Simulation summary

* calcium ferrite-type MgAl2O4: DD-r²SCANH excess of the least direct gap over the band gap by DD-r2SCANH 0.00 eV
* NbVO5 (C2/m): DD-r²SCANH with spin-orbit coupling excess of the least direct gap over the band gap by DD-r2SCANH 0.06 eV
* anhydrite (CaSO4) (Cmcm): DD-r²SCANH excess of the least direct gap over the band gap by DD-r2SCANH 0.52 eV
* CaCO3 (C2221): DD-r²SCANH excess of the least direct gap over the band gap by DD-r2SCANH 0.01 eV
* BaAgCuSiSe4 (I-4): DD-r²SCANH with spin-orbit coupling excess of the least direct gap over the band gap by DD-r2SCANH 0.45 eV
* Ag3VO4 (Pmn21): DD-r²SCANH with spin-orbit coupling excess of the least direct gap over the band gap by DD-r2SCANH 0.04 eV
* ScSbO4 (P2/c): DD-r²SCANH with spin-orbit coupling excess of the least direct gap over the band gap by DD-r2SCANH 0.04 eV
* beta-cristobalite AlPO4 (F-43m): DD-r²SCANH excess of the least direct gap over the band gap by DD-r2SCANH 0.00 eV
* tetragonal TlInTe2 (I4/mcm): DD-r²SCANH with spin-orbit coupling excess of the least direct gap over the band gap by DD-r2SCANH 0.08 eV
* calciborite (CaB2O4) (Pccn): DD-r²SCANH excess of the least direct gap over the band gap by DD-r2SCANH 0.00 eV
* LiPaUO6 (P321): DD-r²SCANH with spin-orbit coupling excess of the least direct gap over the band gap by DD-r2SCANH 0.04 eV
* MgSiO3 (P63/mmc): DD-r²SCANH excess of the least direct gap over the band gap by DD-r2SCANH 0.71 eV
* Bi2O3 (P-3m1): DD-r²SCANH with spin-orbit coupling excess of the least direct gap over the band gap by DD-r2SCANH 0.49 eV
* B2O3 (P32): DD-r²SCANH excess of the least direct gap over the band gap by DD-r2SCANH 0.00 eV
* SrO (P4/nmm): DD-r²SCANH with spin-orbit coupling excess of the least direct gap over the band gap by DD-r2SCANH 0.07 eV
* BaCO3 (R-3c): DD-r²SCANH with spin-orbit coupling excess of the least direct gap over the band gap by DD-r2SCANH 0.00 eV
* corundum-type Mg4Nb2O9: DD-r²SCANH with spin-orbit coupling excess of the least direct gap over the band gap by DD-r2SCANH 0.00 eV
* CuMgZnInSe4 (I-4): DD-r²SCANH with spin-orbit coupling excess of the least direct gap over the band gap by DD-r2SCANH 0.00 eV
* Ca2SiO4 (I-42d): DD-r²SCANH excess of the least direct gap over the band gap by DD-r2SCANH 0.09 eV
* LiSrCuSnSe4 (I-4): DD-r²SCANH with spin-orbit coupling excess of the least direct gap over the band gap by DD-r2SCANH 0.02 eV
* InAlSb2 (P-4m2): DD-r²SCANH with spin-orbit coupling excess of the least direct gap over the band gap by DD-r2SCANH 0.02 eV
* BaC2 (I-4m2): DD-r²SCANH with spin-orbit coupling excess of the least direct gap over the band gap by DD-r2SCANH 0.05 eV
* ScF3 (P6322): DD-r²SCANH excess of the least direct gap over the band gap by DD-r2SCANH 0.05 eV
* AlF3 (P6322): DD-r²SCANH excess of the least direct gap over the band gap by DD-r2SCANH 0.01 eV